First-principles data

crystal; space group; theory; result; lab value
BaLiCl3; Cmcm, no. 63; r²SCAN+rVV10; "density ρ 3.46 g/cm^3; energy relative to competing phases 40 meV per atom; cohesive energy 4.18 eV/atom"; -
TiCu3O4; C2/m, no. 12; r2SCAN meta-GGA; "density ρ 5.30 g/cm^3; cohesive energy 5.06 eV/atom"; -
Co3CeP2; P6/mmm, no. 191; r2SCAN meta-GGA; "density ρ 7.66 g/cm^3; cohesive energy 4.82 eV/atom; Fermi-level density of states 0.75 per eV per atom"; -
CuBiOS; P4/nmm, no. 129; DFT (PBE); "density ρ 8.09 g/cm^3; cohesive energy 3.73 eV/atom"; -
Ta2LuCsO7; R3, no. 146; r2SCAN meta-GGA; "density ρ 5.59 g/cm^3; energy relative to competing phases 135 meV per atom; cohesive energy 6.79 eV/atom"; -
Cs3CoFeO5; Ama2; r²SCAN+U; "density ρ 4.44 g/cm^3; energy relative to competing phases 41 meV per atom"; -
CrMn3RbO8; R-3m, no. 166; r²SCAN+rVV10; "density ρ 3.73 g/cm^3; energy relative to competing phases 28 meV per atom; cohesive energy 5.08 eV/atom"; -
Cr2MgTe4; Fd-3m, no. 227; r²SCAN+rVV10; "density ρ 5.48 g/cm^3; energy relative to competing phases 16 meV per atom; cohesive energy 3.36 eV/atom"; -
CrSmTeO6; P-31c, no. 163; r²SCAN+U; "density ρ 6.17 g/cm^3; energy relative to competing phases -16 meV per atom"; -
OsWB; C2/m, no. 12; r2SCAN meta-GGA; "density ρ 18.13 g/cm^3; energy relative to competing phases 59 meV per atom; cohesive energy 7.62 eV/atom; Fermi-level density of states 0.43 per eV per atom"; -
BeF2; I213; r2SCAN meta-GGA; "density ρ 1.81 g/cm^3; energy relative to competing phases 70 meV per atom; cohesive energy 5.29 eV/atom"; "BeF2 (amorphous, glass): density 1.99 g/cm³; BeF2 (phase not stated): cohesive energy 1502 kJ/mol (atomization energy of the solid, per formula unit)"
Li2BaSi; R-3m; r²SCANh; "density ρ 3.05 g/cm^3; energy relative to competing phases 29 meV per atom"; Li2BaSi (Pmmn): density 2.99 g/cm³ (X-ray density)
Mn2Ca; P63/mmc, no. 194; r2SCAN meta-GGA; "density ρ 3.83 g/cm^3; energy relative to competing phases 82 meV per atom; cohesive energy 2.76 eV/atom; Fermi-level density of states 0.49 per eV per atom"; -
Be2Co2Gd; I4/mmm, no. 139; r2SCAN meta-GGA; "density ρ 7.21 g/cm^3; cohesive energy 4.25 eV/atom; Fermi-level density of states 0.53 per eV per atom"; -
Nb2YSi2; I4/mmm, no. 139; r2SCAN meta-GGA; "density ρ 5.83 g/cm^3; cohesive energy 6.00 eV/atom; Fermi-level density of states 0.33 per eV per atom"; -
C15 Al2Sc; Fd-3m, no. 227; r2SCAN meta-GGA; "density ρ 3.05 g/cm^3; energy relative to competing phases -54 meV per atom; cohesive energy 4.27 eV/atom; Fermi-level density of states 0.56 per eV per atom"; density 3.017 g/cm³ (X-ray density)
InHg2AgSe4; I-42m, no. 121; r²SCAN+rVV10; "density ρ 6.89 g/cm^3; energy relative to competing phases 13 meV per atom; cohesive energy 2.63 eV/atom"; -
Co3FeP2; Pmn21, no. 31; r2SCAN meta-GGA; "density ρ 7.62 g/cm^3; energy relative to competing phases 11 meV per atom; cohesive energy 4.70 eV/atom; Fermi-level density of states 0.09 per eV per atom"; -
CdAgLaCl6; P-3, no. 147; r²SCAN+rVV10; "density ρ 4.71 g/cm^3; cohesive energy 3.67 eV/atom"; -
trigonal LaF3; -; r2SCAN meta-GGA; "density ρ 5.94 g/cm^3; energy relative to competing phases -873 meV per atom; cohesive energy 6.15 eV/atom"; density 5.9 g/cm³ (hexagonal, 298 K), cohesive energy 6.13 eV per atom (heats of formation)
LiSO3F; C2/m, no. 12; r²SCAN+rVV10; "density ρ 2.41 g/cm^3; energy relative to competing phases -33 meV per atom; cohesive energy 4.31 eV/atom"; -
PbCaRb2O4; C2/m, no. 12; r2SCAN meta-GGA; "density ρ 5.96 g/cm^3; energy relative to competing phases 8 meV per atom; cohesive energy 4.03 eV/atom"; -
LiNa5O3; Cm, no. 8; DFT (PBE); "density ρ 2.28 g/cm^3; cohesive energy 3.09 eV/atom"; -
GaCoLu2O6; P31m, no. 157; r²SCAN+U; "density ρ 8.12 g/cm^3; energy relative to competing phases 44 meV per atom; Fermi-level density of states 0.01 per eV per atom"; -